DFT-PBEsol predicts that ordered Ta₀.₂₅Nb₀.₇₅N (space group P6̄m2, no. 187) has a density of states within about 0.4 eV of the Fermi level of 0.110 states/eV per atom and an energy relative to the Fmm2 order of -0.646 meV/atom.

PW91 gives NbTiV2O8 (space group Imm2) a density of states within about 0.4 eV of the Fermi level of 0.381 states/eV per atom, a spin polarisation near the Fermi level of 67.96 % and a largest spin moment on one atom of 1.304 μB.

PBE+D3(BJ) gives Al3B5N8 (space group P3m1) (at 0.5 GPa) a density of states within about 0.4 eV of the Fermi level of 0.175 states/eV per atom.

r2SCAN+D3(BJ) gives TaTe2 (space group Cmce) (on the lattice of ReTe2) a density of states within about 0.4 eV of the Fermi level of 0.545 states/eV per atom.

r2SCAN+rVV10 predicts that Mo3ReS5Se3 (space group Pm) (+1.5% biaxial strain in the (001) plane, other dimensions held) has a density of states within about 0.4 eV of the Fermi level of 0.281 states/eV per atom.

r2SCAN+rVV10 gives ReWS₃Se (space group Cm, no. 8) a density of states within about 0.4 eV of the Fermi level of 0.380 states/eV per atom.

GFN1-xTB (tight binding) predicts that ReMoW₂S₈ (space group Pmm2, no. 25) (remark: doubtful: it relaxed to a cell whose proportions differ from the given one's by over 8%) has a density of states within about 0.4 eV of the Fermi level of 0.229 states/eV per atom, a shear modulus (Hill average) of 25.56 GPa, a Young's modulus (Hill average) of 66.62 GPa and a Poisson's ratio (Hill average) of 0.303.

optB88-vdW predicts that SnNb₂Ba₃O₉ (space group P4/mmm, no. 123) (P = 4 GPa) has a density of states within about 0.4 eV of the Fermi level of 0.184 states/eV per atom.

DFT-PBE predicts that HgTlPt₂Mg₂Si₂ (space group P3m1, no. 156) (+2.4% (0001) biaxial strain) has a density of states within about 0.4 eV of the Fermi level of 0.311 states/eV per atom and a mean in-plane stress, positive in tension of 3.533 GPa.

DFT-PBE gives In₃Te₄ (space group Fd3̄m, no. 227) a density of states within about 0.4 eV of the Fermi level of 0.342 states/eV per atom.

rev-vdW-DF2 gives MoW₃Se₂Te₆ (space group Pm, no. 6) (-4.5% (001) biaxial strain) a density of states within about 0.4 eV of the Fermi level of 0.317 states/eV per atom, an energy relative to the unstrained cell of 60.49 meV/atom and a mean in-plane stress, positive in tension of -9.194 GPa.

DFT-PBE predicts that WSe3 (space group P6/mmm) has a density of states within about 0.4 eV of the Fermi level of 0.754 states/eV per atom.